First-principles data

| formula | symmetry | system | method | remark | result |
|---|---|---|---|---|---|
| acetylacetone (enol) adsorbed on β-Si3N4(0001) with 6.0 Cl and 6.0 NH per nm² | - | coverage 0.67 × 10¹⁴ cm⁻², molecular state | HSE06-D3//r2SCAN+rVV10 | not checked against measurements | binding energy to the surface (negative if bound) -0.44 eV |
| F-terminated Si₀.₅Ge₀.₅(100)-(2×1) with one F per dimer atom | - | etch step (*Ge)(*Si)GeF2 + HF(g) → (*Ge)GeF3 + *SiH (HF breaking the Ge-Si back bond; once the site has reacted with 1 F2), reacting Ge with initial Ge–F 1.72, 1.78 Å, Ge–Si 2.40 Å and Ge–Ge 2.43 Å, 2.40 Å bond cleaved, 1.22 nm² supercell | r2SCAN+rVV10 | one random arrangement of the alloy | length of the new germanium–fluorine bond in the reaction product 1.71 Å; length of the new silicon–hydrogen bond in the reaction product 1.49 Å |
| interstitial H near the interface of Al2O3 on cation-terminated In0.5Ga0.5As(001) | - | 0.1 Å into the amorphous Al2O3 from interface 1, the upper cation-terminated (001) face of In0.5Ga0.5As against Al2O3, bonded to 1 O at charge +1, bonded to 1 O at charge -1, Fermi level at the VBM of In0.5Ga0.5As, against H2 molecules | r²SCAN | one site in one model; the H stays a proton, with its electrons on the stack's own atoms; not checked against measurements | formation energy for a defect charge of 0 0.58 eV; formation energy for a defect charge of -1 1.24 eV |
| HfN | Fm-3m | V migration by the interstitial mechanism | r²SCAN | - | Bader charge on V at the saddle point 0.91 e; local magnetic moment on V in the transition state 0 μ_B; V_rel (saddle point) 19.3 Å³; closest V-N contact in the saddle-point configuration 1.80 Å; closest V-Hf contact in the saddle-point configuration 2.27 Å |
| amorphous 1:2:1 indium-gallium-zinc oxide | - | In atom (bonded to 5 O at 2.02 to 2.25 Å), quenched structure 6, no defects | r²SCAN | such values missed their lab check, which had only other elements; a learned potential made the glass | ¹¹⁵In C_Q -235 MHz; electric-field-gradient (EFG) asymmetry η 0.21 |
| clean GaAs(110) slab | - | Al atom (in C2H6Al; bonded to 2 C, and to 2 As of the surface) of the adsorbed product of the step AlMe3 → AlMe2* + Me*, adsorbed at a surface density of 0.74 × 10¹⁴ per cm² | r2SCAN on r2SCAN+rVV10 geometries | the product may have lower forms | net Bader charge of the aluminum atom in the ground state 2.17 e; Bader charge on core-ionised Al, counting the hole's positive charge 1.73 e; extra electrons in the adsorbate's Bader volumes with the core hole relative to the ground state (overestimate of charge transfer) 0.93 |
| MgZnO₂ (Pmc21) with 12.5% of the Mg sites occupied by Mo (2.6×10²¹ cm⁻³) | - | ordered alloy, periodic array of neutral dopants, at the undoped r2SCAN lattice, site symmetry 1 | r²SCAN | not checked against measurements; the host is distorted throughout the cell; another form is close in energy, and other methods may prefer it | ⟨Δa/a⟩ expected on full cell relaxation 0.587 %; a-axis strain for a fully relaxed cell -0.416 %; strain along the b lattice vector with the cell unconstrained 1.371 %; (c − c₀)/c₀ expected on cell optimisation 0.806 %; relative change in lattice parameter per unit dopant concentration 2.22 Å³; calculated band gap change due to dopant-induced lattice strain alone -0.082 eV |
| gas-phase protolysis Rh(EtCp)(cod) + CH3OH → Rh(CH3O)(cod) + EtCpH | - | EtCpH: 1-ethylcyclopentadiene, cod: 1,5-cyclooctadiene | r2SCAN-D4//ωB97X-D3(BJ) | the same calculation in ωB97M-V missed its lab check on activation energies; the saddle lies below the separated products | enthalpy of the singlet transition state relative to the separated reactants at 298 K 77.9 kJ/mol |
| dissociation of adsorbed CHNH₂ to adsorbed NH₂ and CH on Sc/Si-terminated ScSi(010) (c < a < b setting) | - | - | harmonic transition-state theory on r2SCAN+rVV10//rev-vdW-DF2 | the same calculation in rev-vdW-DF2 missed its lab check on barriers | log10 of the forward rate coefficient in s⁻¹ at 200 °C 7.8; log10 of the forward rate coefficient in s⁻¹ at 300 °C 8.8; log10 of the forward rate coefficient in s⁻¹ at 400 °C 9.5; lg(k_rev/s⁻¹) at 300 °C, site-normalised, unit coverages -6.4 |
| gas-phase reaction Sb(N(CH₃)₂)3 + BH₃ → SbH(N(CH₃)₂)2 + BH₂N(CH₃)₂ | - | - | PW6B95-D3(BJ)//ωB97X-D3(BJ) | not checked against measurements | enthalpy of the singlet transition state relative to the separated reactants at 298 K -112.1 kJ/mol |
| 3C-carborundum | - | B incorporated on the Si sublattice adjacent to Al incorporated on the Si sublattice (B_Si–Al_Si), 3C polytype, charge state -1, point group Cs | HSE06 at r2SCAN's lattice | - | mean separation of the defect's boron atom from 3 neighbouring carbon atoms 1.718 Å |
| amorphous silicon oxycarbide with 9% C and no H (modelled as Si42C10O64) | - | reaction Si-O + HBr → Si-Br + H-O of one molecule with one Si-O bond, at one 1.63 Å bond picked as typical, with the attacked Si bonded to 4 O, and the leaving O to 2 Si at an angle of 134° to the bond | rev-vdW-DF2 on r2SCAN+rVV10 geometries | the same calculation in r2SCAN+rVV10 missed its lab check on reaction energies; the glass is a bond-switching model; the attacked bond doesn't fully break | reaction energy relative to the gas-phase molecule and the pristine glass (negative = exothermic) 1.31 eV |
| gaseous AlMe(NH3) | - | name: ammine(methyl)aluminium | binary-encounter-Bethe (BEB) theory on G0W0 levels//ωB97X-D3(BJ) | this method missed its lab check | maximum total electron-impact ionization cross section 11.4 Å² |
| amorphous 4:1:1 indium-gallium-zinc oxide | - | O atom (bonded to 2 In and 2 Zn; 2.76 Å from the defect) at interstitial H (charge -1; as H on metal; nearest metals In at 1.8 Å, In at 2.1 Å, Zn at 3.0 Å, In at 3.1 Å and In at 3.4 Å) | r²SCAN | not checked against measurements; a learned potential made the glass; usually not the lowest form at this charge; without the cell's charged background, about 0.2 eV higher per unit of positive charge; with the core hole its sign may differ | O 1s binding energy shift in the initial-state approximation, relative to the O mean in the pristine film -0.14 eV; O 1s binding energy shift in the initial-state approximation, relative to the same atom without the defect -0.41 eV |
| boron nitride (BN) | - | B recoil, hexagonal BN structure, bonded to 3 N, 192-atom cell at 0 K, at r2SCAN+rVV10's lattice, kicked about 3° off [0001], 88° from pointing at a bonded neighbour, on a line that passes 0.2 Å from the N atom 3.2 Å ahead | r2SCAN molecular dynamics | not checked against measurements | E_stored (relaxed defects, E_PKA = 39.1 eV) 9.33 eV; E_stored (relaxed defects, E_PKA = 42.8 eV) 9.33 eV |
| gallium mononitride (GaN) | - | Zn incorporated on the Ga sublattice adjacent to Mn incorporated on the Ga sublattice (Zn_Ga–Mn_Ga), charge 0, spin 3/2, about Cs symmetry, nucleus: Ga with 4 N at 1.94 to 1.98 Å, 3.18 Å from the atom with the most spin, mean of 2 alike | HSE06 | the isotropic part lacks core polarization | ⁶⁹Ga isotropic hyperfine coupling 12.3 MHz; anisotropic part (A∥ − a_iso)/2 of the ⁶⁹Ga hyperfine interaction 0.73 MHz |
| amorphous In-Ga oxide (In:Ga = 1:2) | - | Ga atom (bonded to 4 O; 3.63 Å from the defect) at an O vacancy with one H 3.4 Å away (charge +1; as H on metal; the missing O was bonded to 1 In and 3 Ga; the metals nearest to the vacant site are Ga at 1.8 Å, Ga at 2.0 Å, Ga at 2.2 Å, In at 2.7 Å and Ga at 3.3 Å) | r²SCAN | not checked against measurements; a learned potential made the glass; without the cell's charged background, about 0.2 eV higher per unit of positive charge; with the core hole its sign may differ | Ga 1s binding energy shift in the initial-state approximation, relative to the Ga mean in the pristine film -0.15 eV; Ga 1s binding energy shift in the initial-state approximation, relative to the same atom without the defect -0.05 eV |
| gaseous GeFCl | - | name: chlorofluorogermylene | binary-encounter-Bethe (BEB) theory on G0W0 levels//ωB97X-D3(BJ) | not checked against measurements | peak position of the electron-impact ionization cross section 75 eV |
| wurtzite AlN | P63mc | C on Al's site, net spin 1 μB at charge 0 and 0 μB at charge -1 | HISS | such values missed their lab check | emission linewidth at 0 K for hole capture by the -1 charge state 0.88 eV |
| PdAl | P2₁3, No. 198 | Al-site vacancy adjacent to interstitial O (V_Al–Oᵢ) | RPBE + defect scattering theory | not checked against measurements; only metastable, as the same atoms are lower as a pair | dilute-limit defect resistivity per at.% 62.6 μΩ cm per at.% |
| Al2O3 on Si(001) | - | Si atom (bonded to 4 Si at 2.35 to 2.36 Å; 5.8 Å from the defect's centre; 7.2 Å into the Si from the interface) at interstitial H (charge -1; 7.4 Å into the Si from the interface) in a stack | HSE06 ΔSCF | atoms' shifts narrowly missed their lab check; one small model of the interface; the frozen core made Si's shifts 12% too large in test molecules | BE(Si 2p) − mean BE(Si 2p inside defect-free Si) -0.28 eV |
| amorphous 2:3:1 indium-gallium-zinc oxide | - | O atom (neighbours Ga at 1.76 Å (which has 3 O), In at 2.06 Å (6 O), Zn at 2.17 Å (5 O); 3.11 Å from the defect) at an O vacancy (charge +2; the missing O was bonded to 2 In and 2 Ga; nearest metals Ga at 2.4 Å, In at 2.5 Å, Ga at 2.6 Å, In at 2.9 Å and In at 3.6 Å) | LAK on r2SCAN geometries | such values missed their lab check; a learned potential made the glass | nuclear quadrupole coupling constant C_Q of ¹⁷O 5.93 MHz; electric-field-gradient (EFG) asymmetry η 0.60 |
| Si-H scission in SiH₂(CH₃)-H, a cluster model of hydrogen-rich SiC or SiCO, by HF₂⁻ in water | - | plus 3 explicit H2O, etchant conc. 1 M, proceeding associatively | r2SCAN-D4/SMD//B3LYP-D4 | this method missed its lab check; in ωB97M-V/SMD it lies below a neighboring minimum, so is no barrier from that side | Gibbs free energy of TS2 (Si–H bond cleavage with H transfer) relative to the separated reactants at 25 °C 62.8 kJ/mol |
| (0001) LaF₃ | - | ligand transfer F* + Al(C2H5)3 → C2H5* + AlF(C2H5)2, which hands C2H5 to a top La atom (originally bonded to 9 F), surface unit cell of 1.33 nm² | r2SCAN+rVV10 | not checked against measurements | ΔE_ads before reaction (negative if bound) -1.70 eV; reaction energy at infinite separation of both reactants and products 0.83 eV; ΔE_rxn (separated reactants → adsorbed products, before desorption) -0.50 eV; ΔE_des of the gaseous product 1.33 eV |
| HOCl + Si(OH)₂(SiH₃)₂ reaction yielding HCl + Si(OH)₂(SiH₃)(OSiH₃) in water | - | in pure water, 1 M undissociated molecules, continuum solvation only | LC-ωPBE-D3(BJ)/SMD//B3LYP-D4 | checked against only a few measurements | free energy of reaction ΔG_r (T = 25 °C) -453.5 kJ/mol |
| amorphous Ga-Zn oxide (Ga:Zn = 1:5) | - | O atom (bonded to 4 Zn; 3.74 Å from the defect) at interstitial H (charge -1; as a hydroxyl; nearest metals Zn at 2.5 Å, Zn at 2.5 Å, Zn at 2.6 Å, Zn at 2.6 Å and Zn at 2.9 Å) | LAK on r2SCAN geometries | such values missed their lab check; a learned potential made the glass; it may ionize in a larger cell; metals trap two of the electrons, and in HSE06 such forms are almost never as stable as charge +1; includes a lasting rearrangement of the glass | nuclear quadrupole coupling constant C_Q of ¹⁷O -1.97 MHz |
| N on O's site with added H near the interface of amorphous Al2O3 on β-Ga2O3(-201) | - | 1.1 Å into the β-Ga2O3 from interface 1 | HSE06 | one site in one model; the passivant doesn't stay bonded at the defect; its depth differs with its charge; this method missed its lab check | A_iso(14N) of the atom with the highest spin population, q = +1 33.3 MHz |
| Ge(110) with one F on each top Ge atom | - | etch step (*Ge)GeF3 + Br(g) → *Ge• + GeBrF3(g) (Br• breaking the last Ge-Ge back bond; once the site has reacted with 2 F2), surface unit cell of 1.36 nm² | r2SCAN+rVV10 | this method missed its lab check on barriers; semilocal DFT tends to lower or remove radicals' barriers; without the halogen atom's spin-orbit coupling | saddle-point energy relative to the separated reactants 0.09 eV |
| uncovered (110) face of molybdenum | - | gain peak (mostly the antisymmetric deformation of CH3 bonded to C) in the infrared difference spectrum (after less before, reacting groups only, field normal to the surface, 20 cm-1 line width) of the step Pt(MeCp)Me3 → Pt(MeCp)Me2* + Me*, 1.1 nm² supercell | r2SCAN+rVV10 | such values missed their lab check in r2SCAN+rVV10; other bonds also changed, which the equation doesn't show; the product may have lower forms | wave number (harmonic) 1459 cm⁻¹ |
| amorphous 3:2:1 indium-gallium-zinc oxide | - | In atom (bonded to 6 O; to 5 O without the defect; 2.99 Å from the defect) at an O vacancy (charge +2; the missing O was bonded to 4 In; nearest metals In at 2.2 Å, In at 2.4 Å, In at 2.5 Å, In at 2.5 Å and In at 3.0 Å) | HSE06 on r2SCAN geometries | such values missed their lab check, which had only other elements; a learned potential made the glass | ¹¹⁵In C_Q 242 MHz |
| reaction SiH3CH3* → SiH2CH3* + H* on Si-terminated MnP-type RhSi(011) (axes b < a < c) precovered with 4.4 CH2CHCH2 per nm² | - | 1.58 nm² surface supercell | optB88-vdW//rev-vdW-DF2 | not checked against measurements | energy change of the surface reaction, each species adsorbed on its own -0.21 eV |
| amorphous 5:1:3 indium-gallium-zinc oxide | - | O atom (bonded to 2 In, 1 Ga and 1 Zn; 3.11 Å from the defect) at an O vacancy with one H 3.0 Å away (charge -1; as H on metal; the missing O was bonded to 1 Ga and 2 Zn; the metals nearest to the vacant site are Ga at 1.6 Å, Zn at 1.7 Å, Zn at 2.0 Å, Zn at 3.0 Å and Zn at 3.2 Å) | HSE06 on r2SCAN geometries | such values missed their lab check; a learned potential made the glass; it may ionize in a larger cell; metals trap two of the electrons, and in HSE06 such forms are almost never as stable as charge +1 | nuclear quadrupole coupling constant C_Q of ¹⁷O -1.70 MHz |